Simulation summary

With B2GP-PLYP-D3(BJ)//ωB97X-D3(BJ), we obtain for the gas-phase electron-impact dissociative ionization e + HfCl$_4$(NH$_3$) → HfCl$_3$(NH$_3$)⁺ + Cl + 2e (remark: not checked against measurements) a thermochemical threshold at 0 K of 11.03 eV.